DFT results

FeSbO2Cl [P1] by r2SCAN+U+rVV10 -> hole mass (at 17° from c) 2.7 m_e, hole mass (at 14° from the normal to the ac plane) 5.8 m_e, hole mass (at 22° from the normal to the bc plane) 8.9 m_e
rhombohedral KTe<sub>3</sub>O<sub>6</sub>F [R-3, rhombohedral] by r²SCAN -> hole mass (in the ab plane) 1.7 m_e, hole mass (along c) 44 m_e
triclinic Ba<sub>2</sub>Se<sub>3</sub>O<sub>8</sub> [P-1, triclinic] by r²SCAN -> hole mass (at 22° from [110]) 4.4 m_e, hole mass (at 19° from [101]) 19 m_e, hole mass (at 10° from [1−1−1]) 35 m_e
triclinic AlPdAg<sub>2</sub>F<sub>6</sub> [P-1, triclinic] by r²SCAN -> hole mass (at 5° from [01−1]) 3.1 m_e, hole mass (at 13° from the normal to the bc plane) 11 m_e
rhombohedral GaInNa<sub>2</sub>F<sub>6</sub> [R3, rhombohedral] by r²SCAN -> hole mass (in the ab plane) 3.7 m_e, hole mass (along c) 7.8 m_e
C11H11CaNO7 [P-1] by r2SCAN+rVV10 -> hole mass (at 14° from [1−10]) 38 m_e
monoclinic BaP<sub>3</sub> [C2/m, monoclinic] by r2SCAN+rVV10 -> hole mass (along b) 0.42 m_e, hole mass (at 3° from c) 1.9 m_e, hole mass (at 3° from the normal to the bc plane) 3.0 m_e
monoclinic Cr<sub>3</sub>InS<sub>5</sub> [C2/m, monoclinic] by r²SCAN -> hole mass (along a) 2.0 m_e, hole mass (along b) 5.6 m_e, hole mass (normal to the ab plane) 10 m_e
tetragonal PdHgCs<sub>2</sub>Cl<sub>6</sub> [I4/mmm, tetragonal] by r2SCAN+rVV10 -> hole mass (in the ab plane) 1.9 m_e, hole mass (along c) 0.57 m_e
monoclinic C<sub>14</sub>H<sub>10</sub>ClNO<sub>2</sub> [Cc, monoclinic] by r2SCAN+rVV10 -> hole mass (at 6° from [10−1]) 12 m_e
lammerite (copper arsenate) by r²SCAN -> hole mass (at 10° from c) 3.4 m_e, hole mass (at 10° from the normal to the bc plane) 7.3 m_e
triclinic Cu<sub>3</sub>Ag<sub>2</sub>Cl<sub>8</sub> [P-1, triclinic] by r²SCAN -> hole mass (at 11° from the normal to the ac plane) 0.98 m_e, hole mass (at 10° from a) 2.4 m_e